the reaction Ru(dmpd)2* → Ru(CH3C(CH2)CHC(CH2)CH2)(dmpd)* + H* on Ru(10-15) precovered with 5.9 CO per nm², 1.69 nm² cell, dmpd: 2,4-dimethylpentadienyl
functional: harmonic transition-state theory on RPBE//rev-vdW-DF2
remark: any barrier to entering the layer is left out; may be too fast, as any rise to the separated fragments isn't counted
base-10 logarithm of the reaction probability per incident gas molecule at 300 °C, if not blocked by the layer: -20.0

hydroxylated (001) surface of anatase TiO2 with 4.7 terminal OH groups per nm², Cl atom (in Cl3Si; bonded to Si; one of 3 alike) of the adsorbed product of the step O-H* + SiCl4 → O-SiCl3* + HCl, at a coverage of 0.78/nm²
functional: r²SCAN ΔSCF on r²SCAN+rVV10 geometries
remark: its lab check passed, but had no case like this; the real surface's full reconstruction is left out; the product may have lower forms
EB(Cl 2p3/2) (adsorbate-free surface E_vac = 0, calibrated to one experimental line): 205.58 eV

GaAs (gallium arsenide), Gd substitutional on Ga (GdGa), neutral charge state
functional: r²SCAN + T-matrix
remark: not checked against measurements
lowest-lying phonon scattering resonance frequency, phase-shift derived, sharp or broad: 1.3 THz

F-43m GaSb host with bismuth incorporated at 3.12% of the antimony lattice positions (5.5×10²⁰ cm⁻³), periodically repeated neutral impurity, at the pure host's r2SCAN+rVV10 lattice constants, SOC not included
functional: r2SCAN meta-GGA
remark: not checked against measurements
conduction band energy at the L point with respect to the CBM in the pristine host: 0.194 eV
L-valley energy relative to the conduction band edge (doped minus undoped): 0.017 eV
Δ-valley energy at 0.81 Γ–X relative to the CBM (undoped): 0.557 eV
Δ-valley shift with respect to the CB edge due to doping (valley at 0.81 of Γ→X): 0.033 eV